Simulation summary

Sr$_{2}$ZrTiO$_{6}$ (space group P4/mmm) / PBEsol0 / calculated energy band gap: 4.0 eV
Ti$_{2}$HfCN$_{2}$ (space group P3m1), +3% uniaxial strain along [0001], other dimensions held / rSCAN / calculated energy band gap: 0.0 eV
Li$_{2}$AgCl$_{3}$ (space group Immm), +2.4% biaxial strain in the (100) plane, other dimensions held / r2SCAN+D3(BJ) / calculated energy band gap: 3.2 eV
ScGaAlN$_{3}$ (space group Imm2), -1% biaxial strain in the (001) plane / rSCAN / calculated energy band gap: 2.0 eV
AuSn$_{2}$Sb$_{2}$ (space group C222), -2.25% uniaxial strain along [100], other dimensions held / DFT-r2SCAN / calculated energy band gap: 0.0 eV
Sc$_{3}$InN$_{4}$ (space group Cmmm), -2.4% biaxial strain in the (001) plane / DFT-HSE06 / calculated energy band gap: 1.7 eV
WO$_{3}$ (space group P-42$_{1}$m) / DFT-PBEsol / calculated energy band gap: 1.2 eV [lab value: WO3 (P21/c): band gap 2.72 eV]
TaNbN$_{2}$ (space group P-6) / DFT-PBE / calculated energy band gap: 0.0 eV
YTaSe4 (space group P-6m2), on the lattice of InTaSe4 / r2SCAN+rVV10 / calculated energy band gap: 0.0 eV
WMoS$_{4}$, nanosheet, on the lattice of WMoSe4 / DFT-PBEsol / calculated energy band gap: 0.8 eV
HfWTi2O8 (space group Cm), +4.5% uniaxial strain along [010], other dimensions held / DFT-PBE / calculated energy band gap: 0.0 eV
L10 FePt (space group P4/mmm), +1% biaxial strain in the (001) plane / DFT-PBEsol / calculated energy band gap: 0.0 eV
Ti$_{2}$MoC$_{2}$Si (space group P6$_{3}$mc) / PW91 / calculated energy band gap: 0.0 eV
AgZn (space group P4/mmm) / DFT-PBEsol / calculated energy band gap: 0.0 eV [lab value: AgZn (phase not stated): band gap 0 eV (metallic, no gap)]
In$_{3}$GaAsSb$_{3}$ (space group Pmm2), on the lattice of In3GaPSb3 / WC / calculated energy band gap: 0.0 eV
MnCoPdNi (space group Pmm2), +1% biaxial strain in the (010) plane / DFT-PBE / calculated energy band gap: 0.0 eV
AgAuNi$_{2}$In$_{8}$ (space group P422) / DFT-PBEsol / calculated energy band gap: 0.0 eV
Si$_{3}$Ge$_{8}$C (space group Pm) / PBE+D3 / calculated energy band gap: 0.0 eV
MnFe (space group Pm-3m), +3% uniaxial strain along [111], other dimensions held / DFT-PBEsol / calculated energy band gap: 0.0 eV
Sr2HfZrO6 (space group P4/mcc), +1.5% biaxial strain in the (001) plane / HSE06@PBE / calculated energy band gap: 5.6 eV
Ge$_{2}$SiN$_{4}$ (space group Pm), +1% uniaxial strain along [010] / HSE06@PBE / calculated energy band gap: 4.6 eV
TiSO$_{5}$ (space group Pnma), at 1.5 GPa / DFT-PBEsol / calculated energy band gap: 2.2 eV
AsNbO$_{4}$ (space group Cmmm) / DFT-HSE06 / calculated energy band gap: 0.8 eV
CsHgIBr$_{2}$ (space group P4/mmm) / DFT-HSE06 / calculated energy band gap: 0.0 eV